DFT results

Si2SnC (space group P31m) by PBE -> electron effective mass m* 0.34 m_0
tungsten disulfide (space group P6_3/mmc), 2D sheet, number of layers: 3 by PBEsol -> electron effective mass m* 0.55 m_0